Simulation summary

r2SCAN+rVV10 gives NaSbTe2 [#166] a volume of 31.0 Å³ per atom.
DFT-r2SCAN predicts that PtNb2Zr2 [#139] has an elongation of the equilibrium morphology of 1, a flatness of the Wulff construction of 1.06, a weighted surface energy of the Wulff shape of 1.95 J m⁻², a formation energy E_f of 5 nm NPs of -0.193 eV/atom and a Wulff crystal sphericity of 0.96.
r2SCAN+U predicts that Cu3SiO4 [#121] has a volume of 11.1 Å³ per atom.
G0W0 with spin-orbit coupling predicts that α-tetraarsenic tetrasulfide has a computed electronic band gap of 2.95 eV. When it is measured, the band gap is 2.4 eV (α-realgar).
DFT-r2SCAN gives the Zn6Ru (1 1 0) surface [#225] an E_vac − E_F of 4.21 eV.
r2SCAN (on a learned potential's structures, which DFT didn't relax again where its forces were small, with any size correction from that potential's own relaxations) gives Mo3Ni2O8 [#186] (ion: Cu, by: interstitial, directions: 1) a copper interstitial migration energy along the most favorable pathway of 0.854 eV.
r2SCAN+rVV10 gives Cs2Zn3S4 [Ibam] a volume of 25.1 Å³ per atom.
DFT-r2SCAN predicts that Al6Cu6Er [#71] has a B_0 of 126 GPa.
the study of adsorption in BEEF-vdW (on RPBE's structures) gives the (11-21) facet of vanadium digermanide (VGe2) [#180] (slab: large) a BEEF-vdW uncertainty in the adsorption energy of OH of 0.18 eV, a BEEF-vdW uncertainty in the adsorption energy of OOH of 0.33 eV and a BEEF-vdW ensemble uncertainty in the adsorption energy difference between OH and OOH of 0.17 eV.
r2SCAN+D4 predicts that TaNb2Te6 [C2/m] has a volume of 26.9 Å³ per atom.
DFT-r2SCAN gives Os13Mn3 [#38] a ρ of 19.72 g cm⁻³, a signed distance to the hull of all other phases (positive above) of 135 meV atom⁻¹, an E_coh of 7.11 eV/atom and a DOS at the Fermi level of 0.67 per eV per atom.
r2SCAN, with a whole hole predicts that In2BaO4 [#14] (element: O, hole: whole) has a first inflection point of the O K-edge with a full core hole of 531.6 eV, an energy of the first absorption maximum at the oxygen K edge in the full-core-hole (FCH) approximation of 532.6 eV, a X-ray absorption cross section at the first maximum of the oxygen K edge in the full-core-hole approximation of 0.986 Mb and an energy of the strongest O K-edge peak (full core hole) of 532.6 eV.
DFT-r2SCAN predicts that a neutral Zn vacancy in Mg2CdZnSe4 [Pmn21] (Zn-rich) has an E_f of 4.19 eV.
DFT-r2SCAN predicts that the (0 1 1) facet of 4BS (tetrabasic lead sulfate) (remark: on (011), next to O and Pb) has an energy of dissociatively adsorbed H2 with adjacent fragments, using the r²SCAN functional of -0.61 eV.
r2SCAN+rVV10 predicts that Ba(IO3)2·H2O [#15] has a formation energy of -1.17 eV/atom. Measurements on Ba(IO3)2·H2O (C2/c) find a formation enthalpy of -316 kcal/mol for Ba(IO3)2(H2O), or -1.142 eV/atom (298 K).
DFT-r2SCAN gives the (121) surface of MnPd4 [I4/m] a r²SCAN adsorption energy of H of -0.59 eV, a r²SCAN adsorption energy of O of 0.77 eV and a difference in adsorption energies (H minus O) at the r²SCAN level of -1.36 eV.
G0W0@r2SCAN (with r2SCAN's spin-orbit coupling added) gives ordered CdSn0.5Si0.5As2 [#82] a computed smallest direct gap from G0W0 with spin-orbit coupling of 0.83 eV and a computed G₀W₀+SOC gap difference E_g(direct) − E_g(fundamental) of 0.00 eV.
DFT-r2SCAN predicts that Rh2BaP2 [#139] has a ρ of 6.79 g cm⁻³, a signed distance to the hull of all other phases (positive above) of -96 meV atom⁻¹, an E_coh of 5.03 eV/atom and a DOS at the Fermi level of 0.65 per eV per atom.
DFT-r2SCAN predicts that the AgSbTeO6 (1 0 1) surface [#74] (on: anion) has an adsorption energy of atomic hydrogen on a surface anion of -2.45 eV.
RPA, on RPBE's structures gives the (110) surface of Zr6CN2 [C2/m] (sites: 2) a RPA adsorption energy of CO of -3.09 eV.
DFT-r2SCAN predicts that Sn16PtCa7O32 [#1] has a volume of 15.3 Å³ per atom.
r2SCAN+rVV10 predicts that the chalcopyrite cadmium silicon arsenide (1 0 1) surface has a surface energy σ of 0.90 J m⁻².
RPBE predicts that W4Nb [#12] has an O adsorption energy (RPBE) of -1.80 eV and a difference in adsorption energy (O minus CO) calculated with the RPBE functional of 0.11 eV.
the study of a defect (r2SCAN, against HSE06's band edges, with one trapped carrier's self-interaction removed) predicts that nitrogen on the selenium site (N_Se) in BeMgSe2 [#122] has a defect formation energy at mid-gap under the most favorable growth conditions of 1.75 eV.
the study of doping limits (r2SCAN+rVV10, against HSE06's band edges) gives Ga2Ca2Se5 [#164] an n-type doping limit below the conduction band minimum of -0.808 eV and a p-type pinning level E_pin − E_VBM of -0.11 eV.
DFT-r2SCAN gives InAg [#62] a magnetization M of 0.00 μB per atom.
r2SCAN+U gives murdochite-type MnNi6O8 (species: O2) a reaction energy for O2 evolution of 3.21 eV per molecule and a first-step weight loss due to O2 release of 2.2 %.
DFT-PBEsol gives the MoZrN (0 0 1) surface [#129] a surface energy σ of 1.58 J m⁻².
r2SCAN+rVV10 predicts that LaSb3O9 [#63] has a ρ of 6.29 g cm⁻³, a signed distance to the hull of all other phases (positive above) of -56 meV atom⁻¹ and an E_coh of 4.98 eV/atom.
DFT-r2SCAN gives AuAg2Br6 [#14] a shear elastic modulus of 6 GPa and a Young modulus of 15 GPa.
DFT-HSE06 gives GaZn2NaSe4 [#121] a computed smallest direct band-gap energy E_g,dir of 2.43 eV.
r2SCAN+rVV10 predicts that CrNbS5 [P21/m] has an interlayer slip barrier per unit area of 4.77 meV/Å² and an interlayer sliding barrier (at the harder gap if there are two) of 4.77 meV/Å².